First-principles data

- pristine cobalt (0001) substrate, surface Co atom (bonded to 9 Co, and to Si of the adsorbate; level with the adsorbate-free surface's top heavy atom; one of 3 alike) beside the adsorbed product of the step SiHMe3 → SiMe3* + H*, adsorbate coverage of 1.19 per nm²: PBEsol ΔSCF on r2SCAN+rVV10 geometries (remark: its lab check passed, but had no case like this; the product may have lower forms; about the mean of a spin-split line) Co 2p3/2 binding energy shift relative to the substrate peak -0.13 eV
- clean CoSi$_2$(111) with the surface stacking sequence Si/Co/Si, surface Co atom (bonded to 7 Si, and to Ti of the adsorbate; 0.7 Å below the adsorbate-free surface's top heavy atom) beside intact adsorbed Ti(OMe)4, adsorbate coverage of 0.91 per nm²: r2SCAN ΔSCF on r2SCAN+rVV10 geometries (remark: its lab check passed, but had no case like this) Co 2p3/2 binding energy shift relative to the substrate peak 0.31 eV, initial-state component of the Co 2p3/2 binding energy shift with respect to the substrate line 0.31 eV, ΔBE_final(Co 2p3/2) vs. substrate peak 0.00 eV
- bare (0001) surface of α-Al$_2$O$_3$, Co atom (in C11H10Co2O5; bonded to 4 C and Co, and to O of the surface) of the adsorbed product of the step CCTBA → CO* + C11H10Co2O5* (CCTBA dissociates at its Co-C bond), adsorbate coverage of 0.73 per nm²: HSE06 ΔSCF on r2SCAN+rVV10 geometries (remark: not checked against measurements; the product may have lower forms; less sure for a transition metal in a compound) core-level Co 2p3/2 binding-energy shift (relative to Co bonded to 5 C and Co in gaseous CCTBA) -1.10 eV
- distorted, bare (100) slab of cubic TaN, Co atom (bonded to 4 C, and to N and 2 Ta of the surface) of intact adsorbed CoCp2, adsorbate coverage of 0.65 per nm²: RPBE ΔSCF on r2SCAN+rVV10 geometries (remark: not checked against measurements; the thin slab distorts; the surface is metastable, as it has a lower form; partly dissociated, with a bond stretched by over 18%; the slab is probably too thin, so it may be 0.4 eV off; less sure for a transition metal in a compound) core-level Co 2p3/2 binding-energy shift (relative to Co bonded to 7 C in gaseous CoCp(CO)2, after adding the adsorbate-free surface's work function) -5.12 eV
- bare Al(111), Co atom (bonded to 4 C, and to 3 Al of the surface) of intact adsorbed CoCp(CO)2, coverage 0.91 per nm²: RPBE ΔSCF on r2SCAN+rVV10 geometries (remark: not checked against measurements; partly dissociated, with a bond stretched by over 18%; less sure for a transition metal in a compound) core-level Co 2p3/2 binding-energy shift (relative to Co bonded to 7 C in gaseous CoCp(CO)2, after adding the adsorbate-free surface's work function) -3.00 eV